DFT results

## wurtzite cadmium oxide
r²SCAN results
E(NaCl-type) − E(this structure): -78 meV per atom